O vacancy with added F near the interface of SiO₂ on the polar faces of GaN, amorphous SiO₂ on GaN(0001) (Ga face), interface no. 1, 0.7 Å from the interface into the SiO₂ by r²SCAN (remark: one site in one model; not checked against measurements) => F binding energy (positive if bound) relative to interstitial F 4.2 Å into amorphous SiO₂, Fermi level at the VBM of GaN 3.60 eV
wurtzite ZnO [P63mc], Rh on Zn's site, charge +2, spin 1/2, about Cs symmetry, nucleus: O with 3 Zn at 2.02 to 2.03 Å and 1 Rh at 2.05 Å, 2.05 Å from the atom with the most spin by HSE06 => Fermi contact hyperfine coupling a_iso of ¹⁷O -1.10 MHz, ¹⁷O anisotropic HFCC A_aniso (A∥ = A_iso + 2A_aniso) -1.95 MHz, eQV_zz/h at the ¹⁷O nucleus -4.37 MHz, η_EFG 0.01, N↑ − N↓ in the atom's Voronoi cell 0.002 electrons
reaction Ni(iPr-amd)2* → Ni(iPr-amd)* + iPr-amd* on Ni/Si-terminated NiSi(111), iPr-amd: N,N'-diisopropylacetamidinate by optB88-vdW//rev-vdW-DF2 (remark: the same calculation in rev-vdW-DF2 missed its lab check; the surface itself rearranges; no saddle was found on the path) => barrier along the proposed path, relative to the adsorbed reactant 0.75 eV, maximum energy along the proposed reaction path, relative to the gas-phase reactant -3.05 eV
the gas-phase dissociation SiCl3(hmds) → SiCl3 + hmds, hmds: bis(trimethylsilyl)amido by PBE0-D3(BJ)//ωB97X-D3(BJ) (remark: not checked against measurements) => bond cleavage energy at 0 K 4.64 eV
gallium zinc oxide (amorphous, 5 Ga per 1 Zn), O atom (neighbours Ga at 1.85 Å (which has 5 O), Ga at 1.87 Å (4 O), Ga at 2.06 Å (5 O)), non-defective cell, melt-quench realization 4, spectrum broadened by 1 eV, photon energies calibrated using the experimental ZnO peak by r²SCAN with a full core hole (remark: not checked against measurements; a learned potential made the glass) => O K-edge σ_abs at peak 1 of 3 1.16 Mb, O K-edge XANES peak height (absolute cross section, 2nd of 3 peaks) 0.83 Mb, O K-edge XANES peak cross-section (peak 3 of 3) 0.52 Mb
4H-silicon carbide [P6₃mc], magnesium substituting for silicon, 4H polytype, charge -1, nearly C3v symmetry, local vibrational mode: the 2nd highest of 4, mostly of atoms other than the defect's Mg, in a phonon gap by HSE06 at r²SCAN's lattice (remark: its lab check passed, but had no case like this) => harmonic wavenumber for a supercell of 96 lattice sites with single-k-point sampling 700 cm-1
gas-phase dissociative ionization e⁻ + Si(OMe)3(acac) → Si(OMe)3⁺ + acac + 2 e⁻, acac: acetylacetonato by PBE0-D3(BJ)//ωB97X-D3(BJ) (remark: not checked against measurements) => thermochemical threshold Eth(0 K) 10.38 eV
a single Co adatom on diamond(111), with one H on each top C atom by r²SCAN+rVV10 (remark: this method missed its lab check on metal adatoms; it has partly or wholly broken a bond of the surface) => adatom adsorption energy, E_ads = E(slab+atom) − E(slab) − E(atom) -0.490 eV
monoclinic HfO₂(001) bearing 7.6 bridging OH per nm² (hydroxylated), reaction O-H* + SiH3(NiPr2) → O-SiH3* + HNiPr2 (first ligand exchange), cell area 1.06 nm² by RPBE//r²SCAN+rVV10 (remark: not checked against measurements; other bonds change too) => reaction energy with reactants and products at infinite separation -0.41 eV, reaction energy ΔEr before product desorption, referenced to the separated reactants 0.16 eV, gaseous product desorption energy -0.56 eV
a Si dangling bond (backed by two Si and one O) near the interface of HfSiO4 on Si(001), 0.7 Å into the Si from interface 1, the upper (001) face of Si against HfSiO4, total charge 0, reaction: Si• + H2O → Si-OH + H by LC-ωPBE (remark: one path at one site in one model; the released atom ends up bonded, not free; not checked against measurements) => EFS relative to neutral DB + H₂O(g) -0.63 eV
molybdenum disilicide (MoSi₂) [I4/mmm], isolated 2.94 nm thick (110) slab, thickness: 13 atomic layers, top-side adsorbate: ordered H at 5.6 atoms/nm², temperature: 300 K, transport direction: [11̄1̄], partitioning: atomic-sphere projection by r²SCAN => layer-resolved ballistic conductance fraction (layer 6 from the top, mixed Mo–Si plane) 4.1 %, layer-resolved ballistic conductance fraction (layer 7 from the top, mixed Mo–Si plane) 3.7 %, layer-resolved ballistic conductance fraction (layer 8 from the top, mixed Mo–Si plane) 3.6 %, layer-resolved ballistic conductance fraction (layer 9 from the top, mixed Mo–Si plane) 4.0 %, layer-resolved ballistic conductance fraction (layer 10 from the top, mixed Mo–Si plane) 4.6 %, layer-resolved ballistic conductance fraction (layer 11 from the top, mixed Mo–Si plane) 5.2 %
Si(100)-(2×1) slab with one OH at the same end of every dimer in a row and one H at the opposite end, C atom (in a molecule with no bond to the surface; bonded to 3 H and C; one of 2 alike) of intact adsorbed acetone, θ = 0.85 nm⁻² by r²SCAN+rVV10 (remark: the surface is metastable, as it has a lower form; at best metastable, as a reacted form is lower) => C-H bond distance 1.09 Å, bond length d(C-C) 1.49 Å, height along the surface normal, measured from the adsorbate-free slab's topmost heavy atom 2.4 Å
Ge dangling bond backed by two Si and one Ge near the interface of SiO₂ on relaxed Si₀.₅Ge₀.₅(001), 0.5 Å into the Si0.5Ge0.5 from interface 2, total charge 0, reaction: Ge• + HCl → Ge-Cl + H by r²SCAN+rVV10 (remark: one path at one site in one model; a route with other bond changes is lower; the released atom ends up bonded, not free; not checked against measurements) => energy of the transition state with respect to the neutral dangling bond plus free HCl 0.77 eV
indium gallium oxide (amorphous, 1 In per 2 Ga), In atom (neighbours O at 2.12, 2.14, 2.15, 2.15 and 2.18 Å; nearest metal Ga at 2.99 Å; 4.32 Å from the defect) at an O vacancy holding one H (charge 0; as H on metal; the missing O was bonded to 1 In and 2 Ga; nearest metals Ga at 1.8 Å, In at 2.2 Å, Ga at 2.3 Å, Ga at 3.3 Å and Ga at 3.7 Å) by HSE06 on r²SCAN geometries (remark: not checked against measurements; a learned potential made the glass; this method's Ga and In couplings were 30 to 70% too small in two measured radicals; the isotropic part lacks core polarization; this form is never the stable one in HSE06) => A_iso(¹¹⁵In) 168 MHz, smallest-magnitude principal value of the ¹¹⁵In hyperfine tensor 163 MHz, intermediate-magnitude principal value of the ¹¹⁵In hyperfine tensor 163 MHz, principal value of A(¹¹⁵In) with the largest magnitude 176 MHz
W2C [P-31m], Bi migration by the vacancy mechanism, on W's site, paired with a vacancy of W by optB86b-vdW on r²SCAN geometries (remark: the same calculation in r2SCAN missed its lab check) => activation energy of diffusion at a fixed vacancy concentration 1.94 eV
α-cristobalite SiO₂(101) slab with single (Q3) silanols at a coverage of 4.9 nm⁻², Co atom (in CoHS; bonded to S, and to 2 O of the surface) of the adsorbed product of the step O-Co(C5H5)* + H2S → O-Co(SH)* + CpH (earlier: CoCp2 binds at O-H and loses Cp as CpH), θ = 0.61 nm⁻² by HSE06 ΔSCF on r²SCAN+rVV10 geometries (remark: not checked against measurements; the product may have lower forms; less sure, as electrons probably drifted into a level that the hole pulls down; about the mean of a spin-split line; functionals disagree widely; less sure for a transition metal in a compound) => Co 2p3/2 CLS vs. Co bonded to 7 C in the free CoCp(CO)2 molecule 1.48 eV
the gas-phase dissociative electron attachment e⁻ + VH(vinyl)3 → V(vinyl)3⁻ (rearranged) + H by r²SCAN-D4//ωB97X-D3(BJ) (remark: not checked against measurements) => thermochemical threshold Eth(0 K) 1.05 eV
amorphous-phase Ga₂O₃, O atom (bonded to 3 Ga; 1.94 Å from the defect) at interstitial H (charge +1; as a hydroxyl; nearest metals Ga at 2.5 Å, Ga at 2.5 Å, Ga at 2.8 Å, Ga at 2.9 Å and Ga at 3.2 Å) by r²SCAN (remark: not checked against measurements; a learned potential made the glass; includes a lasting rearrangement of the glass; without the cell's charged background, about 0.2 eV higher per unit of positive charge; with the core hole its sign may differ) => O 1s binding energy shift in the initial-state approximation, relative to the O mean in the pristine film 0.86 eV, initial-state O 1s core-level binding energy shift relative to the same atom in the defect-free structure 0.27 eV
gaseous SnMe3Et, name: ethyltrimethyltin by binary-encounter-Bethe (BEB) theory on G0W0 levels//ωB97X-D3(BJ) (remark: this method missed its lab check) => maximum total EI cross section 20.5 Å²
Si₃H₈* → SiH₃SiH₂SiH₂* + H* over Si-terminated CoSi₂(111) in the presence of 0.7 iPr-DAD per nm², 1.49 nm² cell, iPr-dad: 1,4-diisopropyl-1,4-diazabutadiene by harmonic transition-state theory on RPBE//rev-vdW-DF2 => log10 of the reactive sticking probability at 300 °C, assuming no blocking by the layer -12.0
In-Ga-Zn oxide (amorphous, 3:2:1 metal atomic ratio), In atom (bonded to 5 O; 2.45 Å from the defect) at interstitial H (charge +1; as a hydroxyl; nearest metals Zn at 2.3 Å, In at 2.4 Å, In at 2.6 Å, In at 2.7 Å and In at 3.5 Å) by r²SCAN (remark: such values missed their lab check, which had only other elements; a learned potential made the glass) => quadrupole coupling constant C_Q of ¹¹⁵In 156 MHz, quadrupolar asymmetry 0.47
bare p(2x2) Ge(100) slab with buckled Ge–Ge dimers, band of the Ge-N stretch of N bonded to two C and Ge (the higher in wavenumber of 2 such; one mode per cell) at the reacting site after the step Hf(NEtMe)4 → Hf(NEtMe)3* + NEtMe*, 1.3 nm² surface cell by r²SCAN+rVV10 (remark: the product may have lower forms) => ⟨d⟩ of the stretching bonds 1.875 Å, Cartesian harmonic force constant k coupling the two atoms along their bond 13.9 eV/Å², relative contribution of the named vibration to the band 38 %
reaction Al(CH3)2Cl* → Al(CH3)Cl* + CH3* on Al/Ni-terminated NiAl(110) precovered with 3.0 Me-amd per nm², 1.64 nm² cell, Me-amd: N,N'-dimethylacetamidinate by rev-vdW-DF2 (remark: this method missed its lab check on clean surfaces' barriers; it binds differently on the clean surface; the clean surface's cell may differ in width) => ΔΔE_TS (covered − clean, each vs. gas phase) 1.18 eV
hydroxylated anatase TiO2(001), with 4.7 terminal OH per nm², surface Ti atom (bonded to 5 O, and to O of the adsorbate; 1.6 Å below the adsorbate-free surface's top heavy atom) beside intact adsorbed H2O2, coverage 0.78 per nm² by r²SCAN ΔSCF on r²SCAN+rVV10 geometries (remark: the real surface's full reconstruction is left out; its calibration, in a metal, may not carry over; less sure for a transition metal in a compound) => Ti 2p3/2 core-level binding energy (CLBE, from the surface's pre-adsorption vacuum level, aligned to one measured peak) 463.48 eV
ordered In₀.₂₅Al₀.₇₅P [P4̄3m], manganese substituting for aluminum, alloy with an ordered atomic arrangement by DD-RSH-CAM (remark: less sure for a partly filled d or f shell; this method missed its lab check) => (+1/0) CTL above the VBM 0.22 eV, (+1/0) CTL below the CBM 2.33 eV, (0/-1) CTL above the VBM 0.47 eV, (0/-1) CTL below the CBM 2.08 eV
wurtzite CdSe (P63mc) with an Al-for-Cd substitution level of 2.78%, 4.9×10²⁰ per cm³, host at its undoped r2SCAN+rVV10 lattice constants, with regularly spaced neutral dopants by r²SCAN (remark: not checked against measurements) => spin-orbit correction to the Fermi energy measured from the conduction band minimum of the undoped host with rigid bands at the same electron density 0.002 eV
amorphous InGaZnO4 with 6.9 OH per nm², band of the bend of OH bonded to two Zn (mixed with the bend of OH bonded to Ga; the higher in wavenumber of 2 such; one mode per cell) at the reacting site before the step O-SiH3* + H2O → O-SiH2(OH)* + H2 (earlier: SiH3(NiPr2) binds at O-H and loses NiPr2 as HNiPr2), 1.2 nm² cell by rev-vdW-DF2 (remark: not checked against measurements; one small patch, and a learned potential made the glass) => IR band intensity per simulation cell (electric field along the surface normal) 2.2 km/mol
initial intermediate of aqueous F⁻ cleavage of the Si-N bond in SiF₃-N(SiH₃)₂, a cluster model for silicon nitride, 4 further explicit waters, etchant at 1 mol/L, associative path; at this point: adduct by ωB97M-V/SMD//B3LYP-D4 => Si(central)–N(leaving) Wiberg index 0.75, IAO net charge q(Si) of the central atom 1.99 e, leaving N atom charge (IAO) -1.33 e
Cu(hfac)(cod) adsorbed on Al-terminated θ-CuAl2(001) precovered with 1.6 hfac per nm², 1.83 nm² cell, cod: 1,5-cyclooctadiene, hfac: hexafluoroacetylacetonate by rev-vdW-DF2 (remark: the surface itself rearranges; the layer rearranges into a higher form than its reference, and a lower one may exist; an adsorbed state may be short-lived; it may split as it lands) => copper–oxygen bond length in the adsorbate 2.20 Å, longest C-F bond length in the adsorbate 1.38 Å
V_O + S near the interface of a-SiO₂ on a-InGaZnO₄, 0.3 Å from interface 1 on the amorphous SiO₂ side by TASK (remark: one site in one model; a metastable level in HSE06; the same calculation in HSE06 missed its lab check) => (+1/0) charge transition level above the a-InGaZnO₄ VBM 0.00 eV
an antiparallel bilayer of MgBr2 in AbC AcB stacking, sites lettered from the bottom, anions in capitals by optB86b-vdW (remark: not checked against measurements) => ΔV (top vacuum − bottom vacuum) -2.2 mV, interlayer shear mode frequency in the rigid-layer approximation 14.7 cm-1, out-of-plane rigid-layer mode frequency 31.8 cm-1, average electrostatic potential at the top-layer atoms relative to the bottom-layer atoms -1.9 mV
niobium mononitride (NbN) [Fm3̄m], sheared along [11̄0] on (110) with all other stress components relaxed to a constant 2 GPa hydrostatic tension, stress and strain in excess of their hydrostatic values by RPBE (remark: not checked against measurements; in r2SCAN the structure is unstable, or nearly so, even before it's strained; earlier instabilities weren't tested) => τ_ideal (true shear stress, first peak) 20.6 GPa, shear strain (engineering) at peak stress 17.5 %